Simulation summary

maricite-type MnNaO₄P by r2SCAN meta-GGA → calculated minimum direct band gap 3.39 eV
orthorhombic BaLaO₄Sc in Cmcm by DFT (PBE) → calculated minimum direct band gap 3.51 eV
rhombohedral CaEu₂O₈P₂ in R3̄m by r2SCAN meta-GGA → calculated minimum direct band gap 1.57 eV
triclinic As₇Cs₂Rb in P1 by HSE06 hybrid DFT → calculated minimum direct band gap 1.80 eV
orthorhombic Se₃Y₂ in Fddd by HSE06 hybrid DFT → calculated minimum direct band gap 2.11 eV
rhombohedral BeF₃Li in R3̄c by r2SCAN0 → calculated minimum direct band gap 12.01 eV, density 2.66 g/cm3, energy relative to the most stable decomposition products 92 meV/atom
hexagonal F₆LuTl in P6̄ by HSE06 hybrid DFT → calculated minimum direct band gap 5.21 eV
orthorhombic BrClHg in P2₁2₁2₁ by HSE06 hybrid DFT → calculated minimum direct band gap 3.47 eV
monoclinic CdGeO₃ in C2/c by r2SCAN meta-GGA → calculated minimum direct band gap 2.32 eV
monoclinic HfLiO₃Rb in C2/m by r2SCANh → calculated minimum direct band gap 5.21 eV, density 5.68 g/cm3, energy relative to the most stable decomposition products 40 meV/atom
CsSn in C2/c by HSE06 hybrid DFT → calculated minimum direct band gap 1.58 eV
rhombohedral Cs₃I₉Mo₂ in R3m by r2SCAN+rVV10 → calculated minimum direct band gap 2.06 eV